MgZn<sub>7</sub>Se<sub>8</sub> (F-43m, No. 216), Ni<sub>Zn</sub> defect, ordered alloy, 24g, Se×4 at 2.46 Å on average by DD-RSH-CAM => d<sub>min</sub>(Ni–Se), q = 0 2.46 Å, nickel displacement from the lattice site in the 0 charge state 0.08 Å